Computed values

Task: estimate the PW91 result for the hexagonal RbC$_{8}$ (10$\bar{1}$0) surface (P6/mmm, #191) (4.3 Å film).
Answer: N(E) within ~0.2 eV of E$_{F}$ 0.201 states/eV per atom

Task: estimate the PBE result for the orthorhombic ordered Ta$_{0.75}$Nb$_{0.25}$ (010) surface (Cmmm, #65) (9.4 Å film).
Answer: specific surface energy 2.28 J/m^2

Task: estimate the PBEsol result for the orthorhombic Sn$_{8}$ZnNi (100) surface (C222, #21) (9.7 Å film) (remark: doubtful: it includes the strain energy of another functional's geometry).
Answer: specific surface energy 0.80 J/m^2

Task: estimate the PET-OMAD-S (machine-learned potential) result for Te substituting for P in Ir2P (Fm-3m) (1 in 8).
Answer: substitutional energy 3.56 eV

Task: estimate the LDA result for cubic Zn$_{4}$Li$_{4}$AsP$_{3}$ (P$\bar{4}$3m, #215).
Answer: theoretical density 4.214 g/cm³, mean nearest-neighbor separation 2.437 Å, lattice parameter along the a axis 5.648 Å, average nearest-neighbor distance around P (CN = 8) 2.435 Å and average nearest-neighbor distance around As (CN = 8) 2.476 Å

Task: estimate the PET-OMat-S+D3(BJ) (machine-learned potential) result for monoclinic Sc$_{4}$YN$_{5}$ (C2/m, #12).
Answer: isotropic shear modulus μ (Hill approximation) 148.5 GPa and E$_{Hill}$ 354.2 GPa

Q: What does HSE06@PBE give for rhombohedral ordered Mg$_{0.5}$Zn$_{0.5}$O (R$\bar{3}$m, #166)?
A: The calculated E$_{g}$ is 4.17 eV.
In the lab, Mg0.5Zn0.5O (alloy) shows a band gap of 4.5 eV (film).

Task: estimate the revTPSS result for NiAs-type NiBi (P63/mmc).
Answer: N(E) within ~0.4 eV of E$_{F}$ 0.627 states/eV per atom

Q: What does MACE-MPA-0+D3(BJ) (machine-learned potential) give for the Th2S3-type Ti$_{2}$O$_{3}$ (100) surface (Pnma, #62) (7.9 Å film)?
A: The specific surface energy is 1.62 J/m^2.

Task: estimate the revPBE result for the L12 Pt$_{3}$Mn (111) surface (Pm$\bar{3}$m, #221) (8.9 Å film) (remark: doubtful).
Answer: N(E) within ~0.2 eV of E$_{F}$ 0.948 states/eV per atom

Q: What does PET-OMat-S (machine-learned potential) give for the monoclinic Al$_{2}$In$_{3}$P$_{3}$As$_{2}$ (010) surface (Cm, #8) (6.1 Å film)?
A: The specific surface energy is 0.64 J/m^2.

Q: What does PBEsol give for tetragonal Na$_{6}$AsPS$_{8}$ (P$\bar{4}$, #81) (remark: doubtful: the cell is unstable against strain in DFT)?
A: The isotropic shear modulus μ (Hill approximation) is 7.73 GPa, the E$_{Hill}$ is 21.07 GPa and the Poisson's ratio (Voigt–Reuss–Hill average) is 0.363.

Q: What does PBEsol give for the (100) surface of RbTlO (P4/nmm) (12.7 Å film)?
A: The E$_{vac}$ − E$_{CBM}$ is 2.99 eV.

Task: estimate the r2SCAN result for a Zr dopant on a Nb site in A15 SnNb$_{3}$ (Pm$\bar{3}$n, #223) (16.7% Zr).
Answer: lattice parameter along the a axis 5.352 Å, mean dopant–neighbour distance over the 14 closest atoms 3.127 Å and change in cell volume per atom 2.874 %

Q: What does PBE+D3(BJ) give for a two-dimensional (2D) nanosheet of 4H-SnS$_{2}$ (2 layers)?
A: The valence band maximum below the vacuum level is 6.72 eV.
When SnS2 (P-3m1) is measured, the ionisation energy is 6.44 eV (single crystal, 300 K, slight surface contamination, possible band bending, XPS).

Task: estimate the PBEsol result for P substituting for Si in diamond cubic Si (Fd-3m) (1 in 32).
Answer: substitutional energy 0.12 eV